| Compound | System | Theory | Remark | Electric quadrupole coupling constant C_Q of the O-17 nucleus [MHz] |
|---|---|---|---|---|
| amorphous InGaZnO4 | O atom (bonded to 1 Ga and 2 Zn; 2.74 Å from the defect) at an O vacancy holding two H (charge +2; as one H on metal and a hydroxyl; the missing O was bonded to 2 Ga and 1 Zn; nearest metals Ga at 1.8 Å, Ga at 1.9 Å, Zn at 2.5 Å, Zn at 3.9 Å and Ga at 3.9 Å) | HSE06 on r²SCAN geometries | such values missed their lab check; a learned potential made the glass | 6.13 |